Computed values

TiPt₇ (space group I4/mmm); DFT-r2SCAN; CIE L* 86; a* (CIELAB colour) 0.00; CIE 1976 b* coordinate 4; chroma C* 4